Calculated properties

Al₂C₃MgSi (Pmn2₁, #31) by r2SCAN meta-GGA -> D_calc 3.08 g/cc, ΔE vs. competing phases 58 meV per atom, cohesive energy per atom 5.37 eV/atom
BKO₅SiZn (P2₁2₁2₁, #19) by r2SCAN meta-GGA -> D_calc 2.85 g/cc, ΔE vs. competing phases 62 meV per atom, cohesive energy per atom 5.48 eV/atom
Fe₆MoSn₄ (I4/mmm, #139) by r2SCAN meta-GGA -> D_calc 7.77 g/cc, ΔE vs. competing phases 211 meV per atom, cohesive energy per atom 4.03 eV/atom, density of states at the Fermi energy 0.47 per eV per atom
Ba2ZnN2 (I4/mmm) by r2SCAN meta-GGA -> D_calc 5.43 g/cc, ΔE vs. competing phases -63 meV per atom, cohesive energy per atom 3.64 eV/atom
β-B₄O₇Zn by r2SCAN meta-GGA -> D_calc 4.05 g/cc, ΔE vs. competing phases 22 meV per atom, cohesive energy per atom 6.26 eV/atom
AsBMo (Pmma, #51) by r2SCAN meta-GGA -> D_calc 7.23 g/cc, cohesive energy per atom 5.09 eV/atom, density of states at the Fermi energy 0.289 per eV per atom
HgSe₂Zn (I4̄2d, #122) by r2SCAN+rVV10 -> D_calc 6.92 g/cc, ΔE vs. competing phases 17 meV per atom, cohesive energy per atom 2.48 eV/atom
LaBi7Fe6(BO3)14 (R-3) by HSE06 hybrid DFT -> D_calc 5.88 g/cc, ΔE vs. competing phases 38 meV per atom
Ca2Cu2Sn3 (Cmcm) by r2SCAN+rVV10 -> D_calc 5.88 g/cc, ΔE vs. competing phases 40 meV per atom, cohesive energy per atom 3.73 eV/atom, density of states at the Fermi energy 0.36 per eV per atom
Bi₂Mo₃O₁₂ (Pbcn, #60) by r2SCAN meta-GGA -> D_calc 4.02 g/cc, ΔE vs. competing phases 23 meV per atom, cohesive energy per atom 5.15 eV/atom; vs experimental value: Bi2Mo3O12 (α, P21/c): density = 6.14 g/cm³ (298 K, observed density)
CdSnAs2 (Pbam) by r2SCAN+rVV10 -> D_calc 5.59 g/cc, ΔE vs. competing phases 46 meV per atom, cohesive energy per atom 2.86 eV/atom, density of states at the Fermi energy 0.00 per eV per atom; vs experimental value: CdSnAs2 (chalcopyrite, I-42d): density = 5.72 g/cm³
MnMo₂O₁₂Sc₂ (Pbcn, #60) by r2SCAN meta-GGA -> D_calc 3.00 g/cc, ΔE vs. competing phases 73 meV per atom, cohesive energy per atom 5.78 eV/atom